r2SCAN+rVV10 predicts that the silver titanium bromide Ag2TiBr6 in P-31m has a volume of 27.7 Å³/atom.
r2SCAN+rVV10 gives CuHgPS4 in Pc a volume of 20.2 Å³/atom.
DFT (r2SCAN) predicts that the chromium fluoride Cr3F8 in P2 has a volume of 13.4 Å³/atom.
DFT (r2SCAN) gives AsMn2NaS in Amm2 a volume of 21.3 Å³/atom.